Task: estimate the HSEsol result for orthorhombic Al2In5PAs6 in No. 44.
Answer: calculated E_g 1.01 eV

Task: estimate the PBE0 result for lutetium hafnate pyrochlore.
Answer: calculated E_g 4.90 eV